* rock-salt ScN(001) surface, d_slab = 6.8 Å: WC surface energy 1.36 J/m²
* WIrO4 in Cmmm, (010) surface, 13.4 Å film: PET-OMAD-S (machine-learned potential) surface energy 0.93 J/m²
* RuIr(110) surface in P4/mmm, d_slab = 5.7 Å: GGA-PBE surface energy 3.37 J/m²
* HfSiO4(110) surface in F-43m, d_slab = 11.7 Å: LDA (remark: doubtful: it includes the strain energy of another functional's geometry) surface energy 1.66 J/m²
* LiPbOI(010) surface in C2/m, d_slab = 6.1 Å: GGA-PBE surface energy 0.19 J/m²
* w-InN(10-10) surface, d_slab = 6.1 Å: PET-OMAD-S (machine-learned potential) surface energy 1.25 J/m²
* B11 TiCu(100) surface, d_slab = 4.6 Å: EAM (force field) surface energy 1.70 J/m²
* SrSnP in P4/nmm, (100) surface, 6.5 Å film: r²SCAN (remark: doubtful: it includes the strain energy of another functional's geometry) surface energy 0.73 J/m²
* pyrite-type SnO2(001) surface in Pa-3, d_slab = 5.2 Å: GGA-PBE surface energy 1.25 J/m²
* VZn3 in Pm-3m, (111) surface, 6.5 Å film: AM05 surface energy 2.41 J/m²
* CdPbO2(010) surface in P2_1/m, d_slab = 4.0 Å: GGA-PBE (remark: doubtful: it includes the strain energy of another functional's geometry) surface energy 0.40 J/m²
* rock-salt LiCl(110) surface in Fm-3m, d_slab = 7.2 Å: SevenNet-l3i5 (machine-learned potential) surface energy 0.28 J/m²
* zinc-blende CdSe(110) surface in F-43m, d_slab = 6.6 Å: LDA surface energy 0.53 J/m²
* IrPtAl2 in P4/mmm, (110) surface, 6.1 Å film: PET-OMAD-S (machine-learned potential) surface energy 1.88 J/m²
* RuWN2(11-20) surface in P3m1, d_slab = 7.1 Å: GGA-PBE (remark: doubtful: it includes the strain energy of another functional's geometry) surface energy 1.27 J/m²
* α-Ti(0001) surface in P6_3/mmc, d_slab = 9.3 Å: GGA-PBE surface energy 1.96 J/m² [measured: Ti (P63/mmc): mean surface energy 1.7 J/m²]
* MnBi(11-20) surface in P6_3/mmc, d_slab = 8.4 Å: MS2 (remark: doubtful: it includes the strain energy of another functional's geometry) surface energy 0.92 J/m²
* Ni2In3 in P-3m1, (0001) surface, 10.7 Å film: GGA-PBEsol (remark: doubtful: it includes the strain energy of another functional's geometry) surface energy 1.33 J/m²
* clinopyroxene MgGeO3 in C2/c, (001) surface, 5.1 Å film: GGA-PBEsol surface energy 1.17 J/m²
* TiPdGe in P-62m, (10-10) surface, 9.5 Å film: PET-OMAD-S (machine-learned potential) surface energy 1.89 J/m²
* Co2Al5 in C2/m, (100) surface, 8.4 Å film: WC (remark: doubtful: it includes the strain energy of another functional's geometry) surface energy 1.85 J/m²
* Ti2MoSi6 in C222, (001) surface, 6.5 Å film: GGA-PBEsol surface energy 2.18 J/m²
* WNb(010) surface in Cmmm, d_slab = 4.6 Å: GGA-PBE surface energy 2.65 J/m²
* IrCoSi2(100) surface in P2_1, d_slab = 4.6 Å: PET-OMat-S (machine-learned potential) surface energy 1.58 J/m²
* Ag2In3(10-10) surface in P-3m1, d_slab = 8.1 Å: vdW-DF-cx (remark: doubtful: it includes the strain energy of another functional's geometry) surface energy 0.86 J/m²
* wurtzite CdTe(10-10) surface in P6_3mc, d_slab = 16.2 Å: r²SCAN (remark: doubtful: it includes the strain energy of another functional's geometry) surface energy 0.24 J/m²
* GaAl2As3 in Immm, (001) surface, 22.4 Å film: GGA-PBEsol surface energy 0.87 J/m²
* SrCu2Sb2(110) surface in P4/nmm, d_slab = 4.5 Å: r²SCAN surface energy 0.59 J/m²
* AlB2N2P in Imm2, (100) surface, 4.0 Å film: GGA-PBEsol surface energy 1.31 J/m²
* chalcopyrite LiInSe2(110) surface in I-42d, d_slab = 4.2 Å: PBEsol+D3(BJ) (remark: doubtful: it includes the strain energy of another functional's geometry) surface energy 0.51 J/m²
* Sn3SeTe2(10-10) surface in P-3m1, d_slab = 15.1 Å: MACE-MPA-0 (machine-learned potential) surface energy 0.22 J/m²
* ZrO2 in P42/nmc, (100) surface, 3.6 Å film: revPBE (remark: doubtful: it includes the strain energy of another functional's geometry) surface energy 0.61 J/m² [measured: ZrO2 (tetragonal, P42/nmc): mean surface energy 0.9 J/m² (powder, nanostructure, surface enthalpy, nanocrystalline, area from XRD crystallite size, oxide melt solution calorimetry)]